{"compound": "loss of one H atom from adsorbed CH3C(C)O to the Mo(110) surface, leaving CH2C(C)O* and H*", "method": "harmonic transition-state theory on rev-vdW-DF2", "remark": "this method missed its lab check on barriers", "log₁₀ of the forward rate constant kf (s⁻¹) at 200 °C": 8.0, "log₁₀ of the forward rate constant kf (s⁻¹) at 300 °C": 8.8, "log₁₀ of the forward rate constant kf (s⁻¹) at 400 °C": 9.4, "log10 of the backward rate constant in site⁻¹ s⁻¹ at 300 °C and unit coverages": 6.3}
{"compound": "amorphous InGaZnO4 (cooled at 270 K/ps)", "system": "O atom (neighbours Zn at 1.93 Å (which has 4 O), Zn at 2.05 Å (4 O), In at 2.18 Å (6 O), In at 2.39 Å (6 O); 2.59 Å from the defect) at an O vacancy (charge 0; the missing O was bonded to 1 In, 1 Ga and 2 Zn; nearest metals Ga at 1.5 Å, Zn at 1.8 Å, In at 2.3 Å, Zn at 2.6 Å and Ga at 3.4 Å)", "method": "r2SCAN meta-GGA", "remark": "not checked against measurements; a learned potential made the glass; the structure isn't a minimum in HSE06; includes a lasting rearrangement of the glass; with the core hole its sign may differ", "O 1s binding energy shift in the initial-state approximation, relative to the O mean in the pristine film [eV]": 0.08, "ΔEB(O 1s, initial state) with respect to the same site in the defect-free cell [eV]": 0.61}
{"compound": "star-C4 adsorbed on Ru(10-15)", "system": "star-C4: three bare carbon atoms around a fourth", "method": "RPBE//rev-vdW-DF2", "remark": "the same calculation in rev-vdW-DF2 missed its lab check", "E_form using CH4 gas and H2 gas as references [eV]": 7.44}
{"compound": "unsupported 10-cation-layer slab model of the rutile (P42/mnm) TiO2 (001) surface", "system": "-2% equibiaxial strain, adsorbate-free", "method": "one-shot HSE06 on r²SCAN+rVV10 orbitals and geometries", "remark": "this method missed its lab check; the k-mesh can miss a band edge", "ionization energy (IE) from the bulk VBM to the higher of the two faces' vacuum levels [eV]": 6.76, "ionization energy (IE) from the bulk VBM to the lower of the two faces' vacuum levels [eV]": 6.75}